DFT results

loss of one Br atom from adsorbed MoO2Br2 to the Mo(321) surface, leaving MoO2Br* and Br*, at an oxygen precoverage of 10.8 atoms per nm², slab cell with a surface area of 1.11 nm²
functional: optB88-vdW//rev-vdW-DF2
remark: the same calculation in rev-vdW-DF2 missed its lab check on clean surfaces' barriers; the layer rearranges into a higher form than its reference, and a lower one may exist
transition-state energy relative to the adsorbed reactant: 0.49 eV
transition-state energy relative to the gas-phase reactant: -2.89 eV

gas-phase dissociation LaH(iPr)2⁺ → LaH(iPr)⁺ + iPr
functional: ωB97M-V//ωB97X-D3(BJ)
remark: not checked against measurements
0 K dissociation energy: 1.01 eV

AlCl2I* dissociation to AlCl2* + I* on the (110) face of Al-terminated D0₂₃ (ZrAl3-type) ZrAl3
functional: r2SCAN+rVV10//rev-vdW-DF2
remark: this method puts whole depositions too far uphill
ΔE_rxn (species adsorbed separately): -0.09 eV

bare Ir(111), ordered monolayer of the phosphonic acid C11H23O3P (R-PO(OH)2 → RPO3H* + ½ H2, R = undec-10-enyl)
functional: BEEF-vdW on rev-vdW-DF2 geometries
remark: this kind of calculation missed its lab check
surface coverage that minimizes the energy per molecule (out of 3.93, 4.49 and 5.24): 3.93 molecules/nm²

gallium nitride in No. 186, ordered alloy with Al substituting for 1 of 8 Ga atoms, wurtzite, charge-neutral Ga7AlN8 supercell, space group P3m1, uniaxial tension along [0001], other stress components relaxed
functional: DFT (r2SCAN)
true stress at 1% tensile strain: 3.65 GPa
true stress at 2.5% tensile strain: 9.20 GPa
true stress at 5% tensile strain: 17.7 GPa
true stress at 7.5% tensile strain: 25.3 GPa
true stress at 10% tensile strain: 31.4 GPa
true stress at 12.5% tensile strain: 35.0 GPa

silicon, Mn_{i}-Au_{Si} complex, charge +1, spin 3/2, about C3v symmetry, nucleus: Si with 4 Si at 2.35 to 2.42 Å and 1 Mn at 2.77 Å, 2.77 Å from the atom with the most spin, mean of 3 alike
functional: DD-PBE0 on HSE06 geometries
remark: may be spin-contaminated; sensitive to the k-mesh; the isotropic part lacks core polarization
²⁹Si isotropic hyperfine coupling constant: -4.22 MHz
anisotropic HF interaction constant b for ²⁹Si (defined by A∥ = a + 2b): -1.64 MHz

gas-phase dissociation Ti(OMe)4(AsH3) → Ti(OMe)4 + AsH3
functional: r2SCAN-D4//ωB97X-D3(BJ)
remark: not checked against measurements
dissociation energy at 0 K: 0.11 eV

nickel interstitial in amorphous Si4O5N2, net charge +1, mean of per-cell minimum-energy sites
functional: DFT (r2SCAN)
remark: a learned potential made the glass
atoms-in-molecules (AIM) charge on Ni: 0.68 e
net spin moment: 1 μ_B

amorphous Ga-Zn-O with Ga:Zn = 5:1, 12 Zn atoms, defect-free, melt-quenched sample 8
functional: r2SCAN with semicore states
remark: such values missed their lab check; a learned potential made the glass
absolute zinc-67 quadrupolar coupling C_Q averaged over all zinc atoms: 18.9 MHz
magnitude of the ⁶⁷Zn quadrupole coupling constant C_Q averaged over the 9 atoms with 4 O nearest neighbors: 20.5 MHz
magnitude of the ⁶⁷Zn quadrupole coupling constant C_Q averaged over the 3 atoms with 5 O nearest neighbors: 14.2 MHz

silicon adatom on the Pd termination of Fe2P-type Pd2Si(11-20), unreconstructed surface, lowest-energy termination
functional: PBEsol + transition-state theory with r2SCAN vibrations
remark: the same calculation in r2SCAN missed its lab check on pure metals' adatoms; the vibrations may not be converged with the k-points; a lower path may exist; no saddle was resolved above the path's highest minimum; the saddle point is unconfirmed; this ideal face wouldn't be stable in equilibrium; the crystal distorts easily, so it may depend on the cell; may be far off, as the crystal is nearly unstable
log₁₀(D_⊥ / cm² s⁻¹) of the defect at 300 °C, perpendicular to [001]: -12.3
log₁₀ δD (surface mass transport, cm³/s, 100 °C, across [001], stoichiometric): -38.9
log₁₀ δD (surface mass transport, cm³/s, 300 °C, across [001], stoichiometric): -30.6
log₁₀ δD (surface mass transport, cm³/s, 400 °C, across [001], stoichiometric): -28.4

wurtzite ZnO(10-10) face after fluorination to 11.9 F atoms per nm², Cl atom (bonded to Hf; Cl-Hf 2.41 Å) of intact adsorbed HfCl4, adsorbate coverage of 0.75 per nm²
functional: PBEsol ΔSCF on r2SCAN+rVV10 geometries
remark: not checked against measurements; the surface is metastable, as it has a lower form; at best metastable, as a reacted form is lower; a bond of the surface opens
Cl 2p3/2 XPS chemical shift referenced to the Cl atom bonded to Hf in the free HfCl4 molecule: -0.65 eV

the aqueous cleavage of the Ge-Si bond of GeH3-SiH3 (a cluster model of SiGe) by HF2⁻ with NH4⁺, 3 further explicit waters, etchant at 1 mol/L, its parts already together, direct path with no adduct
functional: ωB97M-V/C-PCM//B3LYP-D4
remark: this method missed its lab check; the change with temperature is unreliable; ωB97M-V's barriers for Ge and SiGe are far above those from measured etch rates
log10 k (Eyring, per bond, k in s⁻¹, 80 °C, 1 M preassociated etchant): -13.5

Zn2SnO4 (P4122) with W at 1.5×10²¹ cm⁻³ on 6.25% of Zn sites, ordered array of neutral impurities, 6 nearest-neighbor O, pure host's r2SCAN lattice, local symmetry 2, spin-orbit coupling neglected
functional: DFT (r2SCAN)
remark: not checked against measurements
magnetic moment per impurity atom: 3 μ_B
atom-resolved magnetic moment M(W): 2.27 μ_B
magnetic moment on the atoms neighboring W: 0.12 μ_B

amorphous Si3N4 with 4.3 NH2 and 4.3 NH per nm², band of the bend of NH bonded to Hf and two Si (the higher in wavenumber of 2 such; one mode per cell) at the reacting site after the step N-H* + Hf(NMe2)4 → N-Hf(NMe2)3* + HNMe2, 1.2 nm² cell
functional: DFT-PBEsol
remark: not checked against measurements; one small patch, and a learned potential made the glass; the product may have lower forms
out-of-plane IR intensity per cell: 0.1 km/mol

niobium disilicide in No. 180, Mn diffusion via vacancies, Nb sublattice, paired with V_Nb, rich limits at the elemental references or the onset of spontaneous vacancy formation, other compounds not considered
functional: PBEsol on r2SCAN geometries
remark: the same calculation in r2SCAN missed its lab check; an upper bound; a lower path may be missing; diffusion in real samples may be far faster
E_a for diffusion, equilibrium c_v, Nb-rich: 8.46 eV
E_a for diffusion, equilibrium c_v, Si-rich: 6.49 eV

zirconium silicate in No. 141, Be_{Si}
functional: hybrid DFT (HSE06)
remark: a charge may not be stable; the host's gap may be too narrow
trap level E_t − E_v (2+/+): 0.19 eV
trap depth E_c − E_t (2+/+): 6.27 eV
trap level E_t − E_v (+/0): 1.17 eV
trap depth E_c − E_t (+/0): 5.29 eV
trap level E_t − E_v (0/-): 1.29 eV
trap depth E_c − E_t (0/-): 5.17 eV